DFT results

Zr4GaSe8 [#166] was studied in r2SCAN, where its shear modulus of elasticity equals 22 GPa and its modulus of elasticity in tension equals 51 GPa. ordered Ga1.75Al0.25O3 [#2] was studied in r2SCAN, where its bulk modulus equals 185 GPa. Within r2SCAN, a Be2IrCo(210) slab [#225] is found to have a surface energy per unit area of 2.54 J/m². Within r2SCAN, a GdTlNa2Cl6(10-11) slab [#148] is found to have a surface energy per unit area of 0.14 J/m². Within r2SCAN, the (10-13) surface of La3Al4Si6 [P-3m1] is found to have a r2SCAN molecular adsorption energy of H2 of -0.13 eV. Within r2SCAN, Zr2Hf3Ge3 [#193] is found to have a calculated density of 10.08 g/cm³, an E_hull (compound itself excluded from the hull) of 28 meV per atom, a cohesive energy of 6.07 eV atom⁻¹ and a N(E_F) of 0.41 per eV per atom. Within the study of doping limits (r2SCAN, against HSE06's band edges), cubic CdO2 [Pa-3] is found to have an n-type doping limit (E_CBM − E_F) of 1.25 eV and a p-type pinning level E_pin − E_VBM of -0.80 eV. Na4Al3Si3O13H [#161] was studied in r2SCAN+rVV10, where its bulk modulus equals 59 GPa.